Computed values

* monoclinic Sb2 Se3 (space group P2₁/c), temperature: 300, mass of: Se, mass: 32.1: Boltzmann equation in r²SCAN+rVV10, with Se's mass set to 32.1 mean lattice thermal conductivity at 300 K by the Boltzmann equation in r2SCAN, with one element's mass changed 1.62 W/(m K), lattice thermal conductivity in its best direction at 300 K by the Boltzmann equation in r2SCAN, with one element's mass changed 2.37 W/(m K), lattice thermal conductivity in its worst direction at 300 K by the Boltzmann equation in r2SCAN, with one element's mass changed 0.78 W/(m K), ratio of the best direction's lattice thermal conductivity to the worst's at 300 K by the Boltzmann equation in r2SCAN, with one element's mass changed 3.04, mean lattice thermal conductivity with one isotope of each element at 300 K by the Boltzmann equation in r2SCAN, with one element's mass changed 1.64 W/(m K), mean width of the phonons, as a share of their frequency, at 300 K by the Boltzmann equation in r2SCAN, with one element's mass changed 2.32 %
* trigonal As2 Mg1 Zn2 (space group P3̄m1), temperature: 300, mass of: Mg, mass: 40.1: Boltzmann equation in r²SCAN+rVV10, with Mg's mass set to 40.1 mean lattice thermal conductivity at 300 K by the Boltzmann equation in r2SCAN, with one element's mass changed 2.63 W/(m K), lattice thermal conductivity in its best direction at 300 K by the Boltzmann equation in r2SCAN, with one element's mass changed 2.92 W/(m K), lattice thermal conductivity in its worst direction at 300 K by the Boltzmann equation in r2SCAN, with one element's mass changed 2.07 W/(m K), ratio of the best direction's lattice thermal conductivity to the worst's at 300 K by the Boltzmann equation in r2SCAN, with one element's mass changed 1.41, mean lattice thermal conductivity with one isotope of each element at 300 K by the Boltzmann equation in r2SCAN, with one element's mass changed 2.65 W/(m K), mean width of the phonons, as a share of their frequency, at 300 K by the Boltzmann equation in r2SCAN, with one element's mass changed 4.97 %
* monoclinic Ge1 O5 Sr1 Zr1 (space group C2/c), temperature: 300, mass of: Sr, mass: 22.0: Boltzmann equation in r²SCAN, with Sr's mass set to 22 mean lattice thermal conductivity at 300 K by the Boltzmann equation in r2SCAN, with one element's mass changed 2.65 W/(m K), lattice thermal conductivity in its best direction at 300 K by the Boltzmann equation in r2SCAN, with one element's mass changed 3.36 W/(m K), lattice thermal conductivity in its worst direction at 300 K by the Boltzmann equation in r2SCAN, with one element's mass changed 2.09 W/(m K), ratio of the best direction's lattice thermal conductivity to the worst's at 300 K by the Boltzmann equation in r2SCAN, with one element's mass changed 1.61, mean lattice thermal conductivity with one isotope of each element at 300 K by the Boltzmann equation in r2SCAN, with one element's mass changed 2.65 W/(m K), mean width of the phonons, as a share of their frequency, at 300 K by the Boltzmann equation in r2SCAN, with one element's mass changed 4.53 %
* Mg2HgCdSe4 (space group I-42m), temperature: 300, mass of: Hg, mass: 112.4: Boltzmann equation in r²SCAN, with Hg's mass set to 112.4 mean lattice thermal conductivity at 300 K by the Boltzmann equation in r2SCAN, with one element's mass changed 2.88 W/(m K), lattice thermal conductivity in its best direction at 300 K by the Boltzmann equation in r2SCAN, with one element's mass changed 3.24 W/(m K), lattice thermal conductivity in its worst direction at 300 K by the Boltzmann equation in r2SCAN, with one element's mass changed 2.16 W/(m K), ratio of the best direction's lattice thermal conductivity to the worst's at 300 K by the Boltzmann equation in r2SCAN, with one element's mass changed 1.50, mean lattice thermal conductivity with one isotope of each element at 300 K by the Boltzmann equation in r2SCAN, with one element's mass changed 2.92 W/(m K), mean width of the phonons, as a share of their frequency, at 300 K by the Boltzmann equation in r2SCAN, with one element's mass changed 2.11 %
* tetragonal ordered CdTe₀.₂S₀.₈ (space group I4̄), temperature: 300, mass of: Te, mass: 32.1: Boltzmann equation in r²SCAN, with Te's mass set to 32.1 mean lattice thermal conductivity at 300 K by the Boltzmann equation in r2SCAN, with one element's mass changed 8.53 W/(m K), lattice thermal conductivity in its best direction at 300 K by the Boltzmann equation in r2SCAN, with one element's mass changed 8.93 W/(m K), lattice thermal conductivity in its worst direction at 300 K by the Boltzmann equation in r2SCAN, with one element's mass changed 7.74 W/(m K), ratio of the best direction's lattice thermal conductivity to the worst's at 300 K by the Boltzmann equation in r2SCAN, with one element's mass changed 1.15, mean lattice thermal conductivity with one isotope of each element at 300 K by the Boltzmann equation in r2SCAN, with one element's mass changed 8.74 W/(m K), mean width of the phonons, as a share of their frequency, at 300 K by the Boltzmann equation in r2SCAN, with one element's mass changed 0.95 %
* chalcopyrite ZnSiP2 (space group I-42d), temperature: 300, mass of: Zn, mass: 112.4: Boltzmann equation in r²SCAN+rVV10, with Zn's mass set to 112.4 mean lattice thermal conductivity at 300 K by the Boltzmann equation in r2SCAN, with one element's mass changed 24.72 W/(m K), lattice thermal conductivity in its best direction at 300 K by the Boltzmann equation in r2SCAN, with one element's mass changed 24.83 W/(m K), lattice thermal conductivity in its worst direction at 300 K by the Boltzmann equation in r2SCAN, with one element's mass changed 24.49 W/(m K), ratio of the best direction's lattice thermal conductivity to the worst's at 300 K by the Boltzmann equation in r2SCAN, with one element's mass changed 1.01, mean lattice thermal conductivity with one isotope of each element at 300 K by the Boltzmann equation in r2SCAN, with one element's mass changed 25.99 W/(m K), mean width of the phonons, as a share of their frequency, at 300 K by the Boltzmann equation in r2SCAN, with one element's mass changed 0.67 %
* LiSi2N3 (space group Cmc21), temperature: 300, mass of: Li, mass: 23.0: Boltzmann equation in r²SCAN, with Li's mass set to 23 mean lattice thermal conductivity at 300 K by the Boltzmann equation in r2SCAN, with one element's mass changed 30.45 W/(m K), lattice thermal conductivity in its best direction at 300 K by the Boltzmann equation in r2SCAN, with one element's mass changed 33.30 W/(m K), lattice thermal conductivity in its worst direction at 300 K by the Boltzmann equation in r2SCAN, with one element's mass changed 26.09 W/(m K), ratio of the best direction's lattice thermal conductivity to the worst's at 300 K by the Boltzmann equation in r2SCAN, with one element's mass changed 1.28, mean lattice thermal conductivity with one isotope of each element at 300 K by the Boltzmann equation in r2SCAN, with one element's mass changed 31.23 W/(m K), mean width of the phonons, as a share of their frequency, at 300 K by the Boltzmann equation in r2SCAN, with one element's mass changed 0.98 %
* rhombohedral Sc1 Se2 Tl1 (space group R3̄m), temperature: 300, mass of: Se, mass: 32.1: Boltzmann equation in r²SCAN+rVV10, with Se's mass set to 32.1 mean lattice thermal conductivity at 300 K by the Boltzmann equation in r2SCAN, with one element's mass changed 2.35 W/(m K), lattice thermal conductivity in its best direction at 300 K by the Boltzmann equation in r2SCAN, with one element's mass changed 2.66 W/(m K), lattice thermal conductivity in its worst direction at 300 K by the Boltzmann equation in r2SCAN, with one element's mass changed 1.72 W/(m K), ratio of the best direction's lattice thermal conductivity to the worst's at 300 K by the Boltzmann equation in r2SCAN, with one element's mass changed 1.55, mean lattice thermal conductivity with one isotope of each element at 300 K by the Boltzmann equation in r2SCAN, with one element's mass changed 2.37 W/(m K), mean width of the phonons, as a share of their frequency, at 300 K by the Boltzmann equation in r2SCAN, with one element's mass changed 3.05 %
* monoclinic Mo1 N5 Sr5 (space group C2/m), temperature: 300, mass of: Mo, mass: 52.0: Boltzmann equation in r²SCAN+rVV10, with Mo's mass set to 52 mean lattice thermal conductivity at 300 K by the Boltzmann equation in r2SCAN, with one element's mass changed 2.19 W/(m K), lattice thermal conductivity in its best direction at 300 K by the Boltzmann equation in r2SCAN, with one element's mass changed 2.57 W/(m K), lattice thermal conductivity in its worst direction at 300 K by the Boltzmann equation in r2SCAN, with one element's mass changed 1.48 W/(m K), ratio of the best direction's lattice thermal conductivity to the worst's at 300 K by the Boltzmann equation in r2SCAN, with one element's mass changed 1.74, mean lattice thermal conductivity with one isotope of each element at 300 K by the Boltzmann equation in r2SCAN, with one element's mass changed 2.19 W/(m K), mean width of the phonons, as a share of their frequency, at 300 K by the Boltzmann equation in r2SCAN, with one element's mass changed 3.47 %
* CuAu-I ordered In₀.₅Ga₀.₅As (space group P4̄m2), temperature: 300, mass of: In, mass: 69.7: Boltzmann equation in r²SCAN, with In's mass set to 69.7 mean lattice thermal conductivity at 300 K by the Boltzmann equation in r2SCAN, with one element's mass changed 26.35 W/(m K), lattice thermal conductivity in its best direction at 300 K by the Boltzmann equation in r2SCAN, with one element's mass changed 27.24 W/(m K), lattice thermal conductivity in its worst direction at 300 K by the Boltzmann equation in r2SCAN, with one element's mass changed 24.58 W/(m K), ratio of the best direction's lattice thermal conductivity to the worst's at 300 K by the Boltzmann equation in r2SCAN, with one element's mass changed 1.11, mean lattice thermal conductivity with one isotope of each element at 300 K by the Boltzmann equation in r2SCAN, with one element's mass changed 26.57 W/(m K), mean width of the phonons, as a share of their frequency, at 300 K by the Boltzmann equation in r2SCAN, with one element's mass changed 0.66 %
* cubic ordered AlSb₀.₁₂₅As₀.₈₇₅ (space group F4̄3m), temperature: 300, mass of: Sb, mass: 74.9: Boltzmann equation in r²SCAN, with Sb's mass set to 74.9 mean lattice thermal conductivity at 300 K by the Boltzmann equation in r2SCAN, with one element's mass changed 70.91 W/(m K), lattice thermal conductivity in its best direction at 300 K by the Boltzmann equation in r2SCAN, with one element's mass changed 70.91 W/(m K), lattice thermal conductivity in its worst direction at 300 K by the Boltzmann equation in r2SCAN, with one element's mass changed 70.91 W/(m K), ratio of the best direction's lattice thermal conductivity to the worst's at 300 K by the Boltzmann equation in r2SCAN, with one element's mass changed 1.00, mean lattice thermal conductivity with one isotope of each element at 300 K by the Boltzmann equation in r2SCAN, with one element's mass changed 71.24 W/(m K), mean width of the phonons, as a share of their frequency, at 300 K by the Boltzmann equation in r2SCAN, with one element's mass changed 0.29 %
* tetragonal Ag1 N2 P1 (space group I4̄2d), temperature: 300, mass of: Ag, mass: 63.5: Boltzmann equation in r²SCAN+rVV10, with Ag's mass set to 63.5 mean lattice thermal conductivity at 300 K by the Boltzmann equation in r2SCAN, with one element's mass changed 14.13 W/(m K), lattice thermal conductivity in its best direction at 300 K by the Boltzmann equation in r2SCAN, with one element's mass changed 14.16 W/(m K), lattice thermal conductivity in its worst direction at 300 K by the Boltzmann equation in r2SCAN, with one element's mass changed 14.12 W/(m K), ratio of the best direction's lattice thermal conductivity to the worst's at 300 K by the Boltzmann equation in r2SCAN, with one element's mass changed 1.00, mean lattice thermal conductivity with one isotope of each element at 300 K by the Boltzmann equation in r2SCAN, with one element's mass changed 14.17 W/(m K), mean width of the phonons, as a share of their frequency, at 300 K by the Boltzmann equation in r2SCAN, with one element's mass changed 1.50 %
* monoclinic Hf2 N4 Zr1 (space group C2/m), temperature: 300, mass of: Zr, mass: 178.5: Boltzmann equation in r²SCAN, with Zr's mass set to 178.5 mean lattice thermal conductivity at 300 K by the Boltzmann equation in r2SCAN, with one element's mass changed 11.43 W/(m K), lattice thermal conductivity in its best direction at 300 K by the Boltzmann equation in r2SCAN, with one element's mass changed 16.05 W/(m K), lattice thermal conductivity in its worst direction at 300 K by the Boltzmann equation in r2SCAN, with one element's mass changed 8.56 W/(m K), ratio of the best direction's lattice thermal conductivity to the worst's at 300 K by the Boltzmann equation in r2SCAN, with one element's mass changed 1.88, mean lattice thermal conductivity with one isotope of each element at 300 K by the Boltzmann equation in r2SCAN, with one element's mass changed 11.61 W/(m K), mean width of the phonons, as a share of their frequency, at 300 K by the Boltzmann equation in r2SCAN, with one element's mass changed 1.55 %
* tetragonal As1 Cu3 Se4 (space group I4̄2m), temperature: 300, grain: 20, mass of: As, mass: 27.0: Boltzmann equation in r²SCAN, with As's mass set to 27 (remark: without scattering by electrons) mean lattice thermal conductivity at 300 K by the Boltzmann equation in r2SCAN, with one element's mass changed 4.45 W/(m K), lattice thermal conductivity in its best direction at 300 K by the Boltzmann equation in r2SCAN, with one element's mass changed 4.79 W/(m K), lattice thermal conductivity in its worst direction at 300 K by the Boltzmann equation in r2SCAN, with one element's mass changed 3.76 W/(m K), ratio of the best direction's lattice thermal conductivity to the worst's at 300 K by the Boltzmann equation in r2SCAN, with one element's mass changed 1.27, mean lattice thermal conductivity with one isotope of each element at 300 K by the Boltzmann equation in r2SCAN, with one element's mass changed 4.49 W/(m K), lattice thermal conductivity along a at 300 K by the Boltzmann equation in r2SCAN, with one element's mass changed 4.79 W/(m K)
* Mg2HgCdS4 (space group I-42m), temperature: 300, mass of: Cd, mass: 200.6: Boltzmann equation in r²SCAN+rVV10, with Cd's mass set to 200.6 mean lattice thermal conductivity at 300 K by the Boltzmann equation in r2SCAN, with one element's mass changed 3.75 W/(m K), lattice thermal conductivity in its best direction at 300 K by the Boltzmann equation in r2SCAN, with one element's mass changed 4.59 W/(m K), lattice thermal conductivity in its worst direction at 300 K by the Boltzmann equation in r2SCAN, with one element's mass changed 2.07 W/(m K), ratio of the best direction's lattice thermal conductivity to the worst's at 300 K by the Boltzmann equation in r2SCAN, with one element's mass changed 2.22, mean lattice thermal conductivity with one isotope of each element at 300 K by the Boltzmann equation in r2SCAN, with one element's mass changed 3.81 W/(m K), mean width of the phonons, as a share of their frequency, at 300 K by the Boltzmann equation in r2SCAN, with one element's mass changed 2.12 %
* monoclinic F1 O2 Sb1 (space group Cc), temperature: 300, mass of: Sb, mass: 20.0: Boltzmann equation in r²SCAN, with Sb's mass set to 20 mean lattice thermal conductivity at 300 K by the Boltzmann equation in r2SCAN, with one element's mass changed 14.26 W/(m K), lattice thermal conductivity in its best direction at 300 K by the Boltzmann equation in r2SCAN, with one element's mass changed 20.12 W/(m K), lattice thermal conductivity in its worst direction at 300 K by the Boltzmann equation in r2SCAN, with one element's mass changed 10.81 W/(m K), ratio of the best direction's lattice thermal conductivity to the worst's at 300 K by the Boltzmann equation in r2SCAN, with one element's mass changed 1.86, mean lattice thermal conductivity with one isotope of each element at 300 K by the Boltzmann equation in r2SCAN, with one element's mass changed 14.28 W/(m K), mean width of the phonons, as a share of their frequency, at 300 K by the Boltzmann equation in r2SCAN, with one element's mass changed 1.40 %
* tetragonal Ca2 O1 Sb2 Sr2 (space group I4/mmm), temperature: 300, mass of: Sb, mass: 248.0: Boltzmann equation in r²SCAN, with Sb's mass set to 248 mean lattice thermal conductivity at 300 K by the Boltzmann equation in r2SCAN, with one element's mass changed 3.15 W/(m K), lattice thermal conductivity in its best direction at 300 K by the Boltzmann equation in r2SCAN, with one element's mass changed 3.87 W/(m K), lattice thermal conductivity in its worst direction at 300 K by the Boltzmann equation in r2SCAN, with one element's mass changed 1.70 W/(m K), ratio of the best direction's lattice thermal conductivity to the worst's at 300 K by the Boltzmann equation in r2SCAN, with one element's mass changed 2.28, mean lattice thermal conductivity with one isotope of each element at 300 K by the Boltzmann equation in r2SCAN, with one element's mass changed 3.17 W/(m K), mean width of the phonons, as a share of their frequency, at 300 K by the Boltzmann equation in r2SCAN, with one element's mass changed 3.20 %
* rhombohedral Ga2 Mg3 S6 (space group R3), temperature: 300, mass of: Mg, mass: 63.5: Boltzmann equation in r²SCAN, with Mg's mass set to 63.5 mean lattice thermal conductivity at 300 K by the Boltzmann equation in r2SCAN, with one element's mass changed 6.13 W/(m K), lattice thermal conductivity in its best direction at 300 K by the Boltzmann equation in r2SCAN, with one element's mass changed 6.14 W/(m K), lattice thermal conductivity in its worst direction at 300 K by the Boltzmann equation in r2SCAN, with one element's mass changed 6.11 W/(m K), ratio of the best direction's lattice thermal conductivity to the worst's at 300 K by the Boltzmann equation in r2SCAN, with one element's mass changed 1.01, mean lattice thermal conductivity with one isotope of each element at 300 K by the Boltzmann equation in r2SCAN, with one element's mass changed 6.23 W/(m K), mean width of the phonons, as a share of their frequency, at 300 K by the Boltzmann equation in r2SCAN, with one element's mass changed 1.55 %
* spinel ZnIn2O4 (space group Fd-3m), temperature: 300, mass of: In, mass: 69.7: Boltzmann equation in r²SCAN, with In's mass set to 69.7 mean lattice thermal conductivity at 300 K by the Boltzmann equation in r2SCAN, with one element's mass changed 18.26 W/(m K), lattice thermal conductivity in its best direction at 300 K by the Boltzmann equation in r2SCAN, with one element's mass changed 18.26 W/(m K), lattice thermal conductivity in its worst direction at 300 K by the Boltzmann equation in r2SCAN, with one element's mass changed 18.26 W/(m K), ratio of the best direction's lattice thermal conductivity to the worst's at 300 K by the Boltzmann equation in r2SCAN, with one element's mass changed 1.00, mean lattice thermal conductivity with one isotope of each element at 300 K by the Boltzmann equation in r2SCAN, with one element's mass changed 18.45 W/(m K), mean width of the phonons, as a share of their frequency, at 300 K by the Boltzmann equation in r2SCAN, with one element's mass changed 1.46 %
* trigonal Ca2 Cl2 Te1 (space group P3̄m1), temperature: 300, mass of: Ca, mass: 87.6: Boltzmann equation in r²SCAN+rVV10, with Ca's mass set to 87.6 mean lattice thermal conductivity at 300 K by the Boltzmann equation in r2SCAN, with one element's mass changed 1.88 W/(m K), lattice thermal conductivity in its best direction at 300 K by the Boltzmann equation in r2SCAN, with one element's mass changed 1.98 W/(m K), lattice thermal conductivity in its worst direction at 300 K by the Boltzmann equation in r2SCAN, with one element's mass changed 1.82 W/(m K), ratio of the best direction's lattice thermal conductivity to the worst's at 300 K by the Boltzmann equation in r2SCAN, with one element's mass changed 1.09, mean lattice thermal conductivity with one isotope of each element at 300 K by the Boltzmann equation in r2SCAN, with one element's mass changed 1.89 W/(m K), mean width of the phonons, as a share of their frequency, at 300 K by the Boltzmann equation in r2SCAN, with one element's mass changed 4.29 %
* rhombohedral ordered Mg₀.₈Zn₀.₂Se (space group R3m), temperature: 300, grain: 1, mass of: Se, mass: 127.6: Boltzmann equation in r²SCAN+rVV10, with Se's mass set to 127.6 mean lattice thermal conductivity at 300 K by the Boltzmann equation in r2SCAN, with one element's mass changed 13.02 W/(m K), lattice thermal conductivity in its best direction at 300 K by the Boltzmann equation in r2SCAN, with one element's mass changed 13.85 W/(m K), lattice thermal conductivity in its worst direction at 300 K by the Boltzmann equation in r2SCAN, with one element's mass changed 11.34 W/(m K), ratio of the best direction's lattice thermal conductivity to the worst's at 300 K by the Boltzmann equation in r2SCAN, with one element's mass changed 1.22, mean lattice thermal conductivity with one isotope of each element at 300 K by the Boltzmann equation in r2SCAN, with one element's mass changed 14.00 W/(m K), mean width of the phonons, as a share of their frequency, at 300 K by the Boltzmann equation in r2SCAN, with one element's mass changed 0.75 %
* orthorhombic ZnSnN2 (space group Pna21), temperature: 300, mass of: Sn, mass: 28.1: Boltzmann equation in r²SCAN, with Sn's mass set to 28.1 mean lattice thermal conductivity at 300 K by the Boltzmann equation in r2SCAN, with one element's mass changed 35.01 W/(m K), lattice thermal conductivity in its best direction at 300 K by the Boltzmann equation in r2SCAN, with one element's mass changed 37.03 W/(m K), lattice thermal conductivity in its worst direction at 300 K by the Boltzmann equation in r2SCAN, with one element's mass changed 33.73 W/(m K), ratio of the best direction's lattice thermal conductivity to the worst's at 300 K by the Boltzmann equation in r2SCAN, with one element's mass changed 1.10, mean lattice thermal conductivity with one isotope of each element at 300 K by the Boltzmann equation in r2SCAN, with one element's mass changed 36.79 W/(m K), mean width of the phonons, as a share of their frequency, at 300 K by the Boltzmann equation in r2SCAN, with one element's mass changed 0.69 %
* SnAsS (space group P-1), temperature: 300, mass of: Sn, mass: 72.6: Boltzmann equation in r²SCAN+rVV10, with Sn's mass set to 72.6 mean lattice thermal conductivity at 300 K by the Boltzmann equation in r2SCAN, with one element's mass changed 3.48 W/(m K), lattice thermal conductivity in its best direction at 300 K by the Boltzmann equation in r2SCAN, with one element's mass changed 6.55 W/(m K), lattice thermal conductivity in its worst direction at 300 K by the Boltzmann equation in r2SCAN, with one element's mass changed 1.24 W/(m K), ratio of the best direction's lattice thermal conductivity to the worst's at 300 K by the Boltzmann equation in r2SCAN, with one element's mass changed 5.27, mean lattice thermal conductivity with one isotope of each element at 300 K by the Boltzmann equation in r2SCAN, with one element's mass changed 3.50 W/(m K), mean width of the phonons, as a share of their frequency, at 300 K by the Boltzmann equation in r2SCAN, with one element's mass changed 1.79 %
* trigonal C1 Ga3 N3 Si1 (space group P3m1), temperature: 300, mass of: Si, mass: 69.7: Boltzmann equation in r²SCAN, with Si's mass set to 69.7 mean lattice thermal conductivity at 300 K by the Boltzmann equation in r2SCAN, with one element's mass changed 185.40 W/(m K), lattice thermal conductivity in its best direction at 300 K by the Boltzmann equation in r2SCAN, with one element's mass changed 202.06 W/(m K), lattice thermal conductivity in its worst direction at 300 K by the Boltzmann equation in r2SCAN, with one element's mass changed 152.09 W/(m K), ratio of the best direction's lattice thermal conductivity to the worst's at 300 K by the Boltzmann equation in r2SCAN, with one element's mass changed 1.33, mean lattice thermal conductivity with one isotope of each element at 300 K by the Boltzmann equation in r2SCAN, with one element's mass changed 237.93 W/(m K), mean width of the phonons, as a share of their frequency, at 300 K by the Boltzmann equation in r2SCAN, with one element's mass changed 0.20 %
* SiAsSe (space group P-1), temperature: 300, mass of: Se, mass: 32.1: Boltzmann equation in r²SCAN+rVV10, with Se's mass set to 32.1 mean lattice thermal conductivity at 300 K by the Boltzmann equation in r2SCAN, with one element's mass changed 7.51 W/(m K), lattice thermal conductivity in its best direction at 300 K by the Boltzmann equation in r2SCAN, with one element's mass changed 14.34 W/(m K), lattice thermal conductivity in its worst direction at 300 K by the Boltzmann equation in r2SCAN, with one element's mass changed 1.34 W/(m K), ratio of the best direction's lattice thermal conductivity to the worst's at 300 K by the Boltzmann equation in r2SCAN, with one element's mass changed 10.69, mean lattice thermal conductivity with one isotope of each element at 300 K by the Boltzmann equation in r2SCAN, with one element's mass changed 7.60 W/(m K), mean width of the phonons, as a share of their frequency, at 300 K by the Boltzmann equation in r2SCAN, with one element's mass changed 0.94 %
* cubic Be3 Te4 Zn1 (space group P4̄3m), temperature: 300, mass of: Zn, mass: 112.4: Boltzmann equation in r²SCAN, with Zn's mass set to 112.4 mean lattice thermal conductivity at 300 K by the Boltzmann equation in r2SCAN, with one element's mass changed 17.95 W/(m K), lattice thermal conductivity in its best direction at 300 K by the Boltzmann equation in r2SCAN, with one element's mass changed 17.95 W/(m K), lattice thermal conductivity in its worst direction at 300 K by the Boltzmann equation in r2SCAN, with one element's mass changed 17.95 W/(m K), ratio of the best direction's lattice thermal conductivity to the worst's at 300 K by the Boltzmann equation in r2SCAN, with one element's mass changed 1.00, mean lattice thermal conductivity with one isotope of each element at 300 K by the Boltzmann equation in r2SCAN, with one element's mass changed 20.16 W/(m K), mean width of the phonons, as a share of their frequency, at 300 K by the Boltzmann equation in r2SCAN, with one element's mass changed 0.49 %
* orthorhombic As1 Mg1 P1 Si1 (space group I2₁2₁2₁), temperature: 300, mass of: Mg, mass: 112.4: Boltzmann equation in r²SCAN, with Mg's mass set to 112.4 mean lattice thermal conductivity at 300 K by the Boltzmann equation in r2SCAN, with one element's mass changed 10.75 W/(m K), lattice thermal conductivity in its best direction at 300 K by the Boltzmann equation in r2SCAN, with one element's mass changed 11.13 W/(m K), lattice thermal conductivity in its worst direction at 300 K by the Boltzmann equation in r2SCAN, with one element's mass changed 10.10 W/(m K), ratio of the best direction's lattice thermal conductivity to the worst's at 300 K by the Boltzmann equation in r2SCAN, with one element's mass changed 1.10, mean lattice thermal conductivity with one isotope of each element at 300 K by the Boltzmann equation in r2SCAN, with one element's mass changed 11.34 W/(m K), mean width of the phonons, as a share of their frequency, at 300 K by the Boltzmann equation in r2SCAN, with one element's mass changed 0.79 %
* rhombohedral Ca1 Pb1 Te2 (space group R3̄m), temperature: 300, mass of: Ca, mass: 207.2: Boltzmann equation in r²SCAN, with Ca's mass set to 207.2 mean lattice thermal conductivity at 300 K by the Boltzmann equation in r2SCAN, with one element's mass changed 1.77 W/(m K), lattice thermal conductivity in its best direction at 300 K by the Boltzmann equation in r2SCAN, with one element's mass changed 1.85 W/(m K), lattice thermal conductivity in its worst direction at 300 K by the Boltzmann equation in r2SCAN, with one element's mass changed 1.73 W/(m K), ratio of the best direction's lattice thermal conductivity to the worst's at 300 K by the Boltzmann equation in r2SCAN, with one element's mass changed 1.07, mean lattice thermal conductivity with one isotope of each element at 300 K by the Boltzmann equation in r2SCAN, with one element's mass changed 1.78 W/(m K), mean width of the phonons, as a share of their frequency, at 300 K by the Boltzmann equation in r2SCAN, with one element's mass changed 3.33 %
* hexagonal S1 V1 (space group P6₃/mmc), temperature: 300, mass of: S, mass: 139.0: Boltzmann equation in r²SCAN, with S's mass set to 139 (remark: without scattering by spins) mean lattice thermal conductivity at 300 K by the Boltzmann equation in r2SCAN, with one element's mass changed 18.07 W/(m K), lattice thermal conductivity in its best direction at 300 K by the Boltzmann equation in r2SCAN, with one element's mass changed 23.82 W/(m K), lattice thermal conductivity in its worst direction at 300 K by the Boltzmann equation in r2SCAN, with one element's mass changed 14.79 W/(m K), ratio of the best direction's lattice thermal conductivity to the worst's at 300 K by the Boltzmann equation in r2SCAN, with one element's mass changed 1.61, mean lattice thermal conductivity with one isotope of each element at 300 K by the Boltzmann equation in r2SCAN, with one element's mass changed 18.62 W/(m K), lattice thermal conductivity along a at 300 K by the Boltzmann equation in r2SCAN, with one element's mass changed 14.79 W/(m K)
* BeSnAsP (space group Cc), temperature: 300, mass of: As, mass: 31.0: Boltzmann equation in r²SCAN, with As's mass set to 31 mean lattice thermal conductivity at 300 K by the Boltzmann equation in r2SCAN, with one element's mass changed 27.99 W/(m K), lattice thermal conductivity in its best direction at 300 K by the Boltzmann equation in r2SCAN, with one element's mass changed 29.06 W/(m K), lattice thermal conductivity in its worst direction at 300 K by the Boltzmann equation in r2SCAN, with one element's mass changed 27.36 W/(m K), ratio of the best direction's lattice thermal conductivity to the worst's at 300 K by the Boltzmann equation in r2SCAN, with one element's mass changed 1.06, mean lattice thermal conductivity with one isotope of each element at 300 K by the Boltzmann equation in r2SCAN, with one element's mass changed 31.96 W/(m K), mean width of the phonons, as a share of their frequency, at 300 K by the Boltzmann equation in r2SCAN, with one element's mass changed 0.31 %
* cubic Ba2 O6 W1 Zn1 (space group Fm3̄m), temperature: 300, mass of: Zn, mass: 24.3: Boltzmann equation in r²SCAN, with Zn's mass set to 24.3 mean lattice thermal conductivity at 300 K by the Boltzmann equation in r2SCAN, with one element's mass changed 5.04 W/(m K), lattice thermal conductivity in its best direction at 300 K by the Boltzmann equation in r2SCAN, with one element's mass changed 5.04 W/(m K), lattice thermal conductivity in its worst direction at 300 K by the Boltzmann equation in r2SCAN, with one element's mass changed 5.04 W/(m K), ratio of the best direction's lattice thermal conductivity to the worst's at 300 K by the Boltzmann equation in r2SCAN, with one element's mass changed 1.00, mean lattice thermal conductivity with one isotope of each element at 300 K by the Boltzmann equation in r2SCAN, with one element's mass changed 5.06 W/(m K), mean width of the phonons, as a share of their frequency, at 300 K by the Boltzmann equation in r2SCAN, with one element's mass changed 2.87 %
* RaAl(BO3)F2 (space group P-62c), temperature: 300, mass of: Ra, mass: 137.3: Boltzmann equation in r²SCAN, with Ra's mass set to 137.3 mean lattice thermal conductivity at 300 K by the Boltzmann equation in r2SCAN, with one element's mass changed 3.35 W/(m K), lattice thermal conductivity in its best direction at 300 K by the Boltzmann equation in r2SCAN, with one element's mass changed 3.62 W/(m K), lattice thermal conductivity in its worst direction at 300 K by the Boltzmann equation in r2SCAN, with one element's mass changed 2.82 W/(m K), ratio of the best direction's lattice thermal conductivity to the worst's at 300 K by the Boltzmann equation in r2SCAN, with one element's mass changed 1.28, mean lattice thermal conductivity with one isotope of each element at 300 K by the Boltzmann equation in r2SCAN, with one element's mass changed 3.38 W/(m K), mean width of the phonons, as a share of their frequency, at 300 K by the Boltzmann equation in r2SCAN, with one element's mass changed 2.34 %